| formula | case | theory | remark | VBM at Γ relative to the vacuum level above [eV] | VBM weight on layer 1 from the bottom [%] | VBM weight on layer 2 from the bottom [%] | K-valley conduction band edge E_c relative to the vacuum level on the upper side [eV] | fraction of the CBM state localized on layer 1 from the bottom [%] | fraction of the CBM state localized on layer 2 from the bottom [%] |
|---|---|---|---|---|---|---|---|---|---|
| a bilayer of WSiGeN4 (N-Ge-N-W-N-Si-N from the bottom) on WSiGeN4 (N-Si-N-W-N-Ge-N from the bottom) in AbBcBbA CbBaBbC stacking | sites lettered from the bottom, anions in capitals | r2SCAN+rVV10 | not checked against measurements | -4.948 | 50 | 50 | -3.245 | 50 | 50 |